First-principles data

Within DFT-r2SCAN, a neutral Si monovacancy in monoclinic BLiO24Si11 (C2, no. 5) is found to have a net magnetic moment of the vacancy supercell relative to the pristine supercell of 0.00 μ_B.
Within r²SCAN+U, a neutral O monovacancy in CdI2-type cobalt(IV) oxide is found to have a net magnetic moment of the vacancy supercell relative to the pristine supercell of 0.00 μ_B.